Calculated properties

Formula	System	Functional	Remark	Ns↑ − Ns↓ in the atom's PAW sphere [electrons]	p spin population ρp inside the atom's PAW sphere [electrons]	d-orbital spin population in the atom's PAW sphere [electrons]
amorphous InGaZnO4 of low density (5.53 g/cm³)	Ga atom (neighbours O at 1.82, 1.86 and 1.88 Å; nearest metal In at 2.97 Å; 3.99 Å from the defect) with the most spin in its sphere at an O vacancy (charge +1; the missing O was bonded to 1 Ga and 2 Zn; nearest metals Ga at 1.8 Å, Zn at 1.9 Å, Zn at 2.2 Å, Zn at 3.2 Å and Zn at 3.5 Å)	HSE06 on r2SCAN geometries	a learned potential made the glass; this form is never the stable one in HSE06	0.088	0.092	0.015